the rupture of the Si–N linkage upon NH2O⁻ attack on Si(NHSiH3)3–NH2 (a molecular model of silicon nitride) in aqueous media (3 further explicit waters, etchant at 1 mol/L, associative path) was studied in ωB97M-V/SMD//B3LYP-D4 (remark: this method missed its lab check), where its Gibbs energy of the third intermediate relative to the separated reactants (adduct, 25 °C) equals 25.3 kJ/mol and its Gibbs energy of the fourth transition state relative to the separated reactants (Si-N breaks, 25 °C) equals 26.3 kJ/mol.
Within DFT (r2SCAN), titanium diffusing by the vacancy mechanism in niobium carbide (NbC) (space group #225) (on Nb's site, paired with a vacancy of Nb) (remark: not checked against measurements; activation energies built on it missed their lab check) is found to have a migration barrier (in all three dimensions) of 4.94 eV and a top of the highest hop in which the guest moves (above the lowest guest-vacancy pair) of 4.34 eV.